[ωB97X-D3(BJ)] the gas-phase abstraction SiHCl3 + CH3 → SiCl3 + CH4: r_C–H (new bond in product 2) = 1.10 Å, MBO(C–H) for the new bond in the second product = 1.00, Hirshfeld atomic charge of C in the second reaction product = -0.17 e
[rev-vdW-DF2] CH3N(C)CH2CCH_ads on nickel (111): net atoms-in-molecules (AIM) charge of the adsorbate = -0.77 e, work function change upon adsorption at one adsorbate per 0.85 nm² = -1.50 eV, highest harmonic wavenumber of the adsorbate = 3045 cm-1
[PBEsol on rescaled r²SCAN geometries] Rh (space group Fm-3m), bound vacancy–phosphorus pair, vacancies in thermal equilibrium, P2 partial pressure of 1 bar, neglecting compound formation (remark: not checked against measurements; it has a very soft mode at the vacancy, so its vibrations are rough; beyond the dilute limit, so only a formal value): log10 of the equilibrium concentration of dissolved P in atoms per host atom at 100 °C = 18.0, log10 of the equilibrium concentration of dissolved P in atoms per host atom at 400 °C = 9.0, log10 of the equilibrium concentration of dissolved P in atoms per host atom at 800 °C = 4.8
[DFT (r2SCAN)] amorphous InGaZnO4 (cooled at 3 K/ps), O atom (bonded to 1 Ga and 2 Zn; 3.65 Å from the defect) at an O vacancy (charge 0; the missing O was bonded to 1 In and 2 Ga; nearest metals Ga at 1.5 Å, Ga at 1.7 Å, In at 2.4 Å, In at 3.2 Å and Ga at 3.6 Å) (remark: such values missed their lab check; a learned potential made the glass): ¹⁷O quadrupolar coupling constant C_Q = 4.79 MHz, asymmetry parameter of the nuclear quadrupole interaction = 0.34
[rev-vdW-DF2] Zr(NEtMe)4 adsorbed on TiN(111), with a full layer of O in the places of the next N, coverage 0.68 per nm², intact (remark: an idealized termination; a bond of the surface opens): shortest bond from adsorbate N to surface Ti = 2.05 Å
[B3LYP-D4/C-PCM] third intermediate in the aqueous cleavage of the Si-N bond of Si(NH2)3-N(SiH3)2 (a cluster model of silicon nitride) by two HF, 3 further explicit waters, etchant at 1 mol/L, its parts already together, associative path; at this point: adduct: interatomic distance r(Si-N) for the bond to the departing group = 1.841 Å
[LAK with a full core hole on r²SCAN geometries] amorphous InGaZnO_x (In/Ga/Zn molar ratio 5/1/6), O atom (neighbours Zn at 2.00 Å (which has 4 O), Zn at 2.19 Å (5 O), In at 2.19 Å (6 O), In at 2.21 Å (6 O)), defect-free, melt-quenched sample 3, broadened by 1 eV, energy scale aligned to the experimental peak of ZnO (remark: such values missed their lab check; a learned potential made the glass): E_onset (O K-edge, σ = 0.25 Mb) = 531.60 eV, O K-edge absorption centroid position in the 528–548 eV window = 537.84 eV, O K-edge XANES peak energy (peak 1 of 2) = 534.2 eV, hν at the 2nd of 2 O K-edge absorption maxima = 537.6 eV
[HSE06 on r²SCAN geometries] amorphous InGaZnO_x (In/Ga/Zn molar ratio 2/2/1), O atom (bonded to 3 Ga at 1.82 to 2.16 Å), sample 7, generated by quenching, no defect introduced (remark: such values missed their lab check; a learned potential made the glass): ¹⁷O quadrupolar coupling constant C_Q = 4.93 MHz
[HSE06 on r²SCAN geometries] amorphous Ga2O3, Ga atom (bonded to 5 O at 1.81 to 2.03 Å), defect-free, quenched sample 1 (remark: such values missed their lab check; a learned potential made the glass; the sign means little, as η is near 1): ⁷¹Ga C_Q = -10.8 MHz
[RPBE + transition-state theory with r²SCAN vibrations] Os2Al3 (space group I4/mmm), exactly stoichiometric (remark: the same calculation in r2SCAN missed its lab check on diffusion in compounds; a lower path may exist; uses lower magnetic states in which it wasn't relaxed): local Arrhenius slope −kB ∂ln D/∂(1/T) at 300 °C for net-transport, non-tracer D of whole formula units within the basal plane = 3.87 eV, log10 of the mass-transport (not tracer) diffusion coefficient of whole formula units in cm²/s at 100 °C in the basal plane = -54.6, log10 of the mass-transport (not tracer) diffusion coefficient of whole formula units in cm²/s at 300 °C in the basal plane = -36.4, log10 of the mass-transport (not tracer) diffusion coefficient of whole formula units in cm²/s at 400 °C in the basal plane = -31.3
[PBEsol (partly with r²SCAN force constants) + T-matrix and Boltzmann transport] wurtzite ZnO (space group P63mc), Mg on Zn's site, neutral, 1e20 defects/cm³ (remark: the same calculation in r2SCAN missed its lab check; the longest shear waves are probably too slow): mean phonon-defect scattering rate τ⁻¹ at 0.5 THz from the force-constant perturbation VK alone = 0.0011 ns⁻¹, mean phonon-defect scattering rate τ⁻¹ at 1 THz from the force-constant perturbation VK alone = 0.013 ns⁻¹
[RPBE//rev-vdW-DF2] tetragonal PdO (space group P42/mmc) (remark: not checked against measurements; counts from a falsely ferromagnetic state of an element): formation energy from the elements = -0.32 eV atom⁻¹ [expt.: formation enthalpy = -112.6 kJ/mol (298 K)]
[scalar-relativistic CCSD(T)] isolated La⁰–Tl⁰ atom pair, energy: CM frame, scattering: classical, potential: repulsive part, state: lowest found (remark: not checked against measurements): diffusion cross-section Q⁽¹⁾ at E = 100 eV = 6.29 Å², diffusion cross-section Q⁽¹⁾ at E = 300 eV = 4.03 Å²
[HSE06-D3(BJ)//r²SCAN+rVV10] SiO2(101) (α-cristobalite, 4.9 Si-H/nm²), MoOCl4 adsorbed, 1.63 nm² surface unit cell (remark: not checked against measurements): molecular ΔE_ads (negative for binding) = -0.69 eV
[r²SCAN+rVV10] tBuNH2 adsorbed on amorphous Al2O3 with 7.2 OH per nm², intact molecule, surface coverage 0.90 nm^-2 (remark: one small patch, and a learned potential made the glass; the surface is metastable, as it has a lower form): net QTAIM charge of the adsorbate = 0.03 e, vacuum level shift ΔE_vac due to adsorption = -0.83 eV
[r²SCAN+SOC + Boltzmann transport with a constant relaxation time] A15 Ta3Sb, r2SCAN-relaxed structure (remark: the same calculation in r2SCAN missed its lab check on Hall coefficients for a constant mean free path): low-field ordinary Hall constant at 295 K (positive if hole-like) = 13.0 ×10⁻¹⁰ m³/C